First-principles data

[r2SCAN+rVV10] GaP(001)-2×4 mixed-dimer surface, clean, reaction H2O(g) → OH* + H* (dissociative adsorption; OH goes to the Ga atom and H to the P atom) at the two atoms of one dimer (bare Ga and bare P), in-plane supercell area of 2.36 nm²: d(O–Ga) of the new bond in the product = 1.82 angstrom, d(H–P) of the new bond in the product = 1.41 angstrom